Calculated properties

gas-phase dissociative electron attachment e⁻ + ZrEtCl → ZrCl + C2H5⁻ by ωB97M-V//ωB97X-D3(BJ) (remark: not checked against measurements; a ground state's spin is unsure) => thermochemical reaction threshold ΔE(0 K) 3.21 eV
the gas-phase dissociative ionization e⁻ + AlCl(NH3) → Al(NH3) + Cl⁺ + 2 e⁻ by ωB97M-V//ωB97X-D3(BJ) (remark: not checked against measurements; a structure keeps a stray imaginary mode) => thermochemical reaction threshold ΔE(0 K) 18.25 eV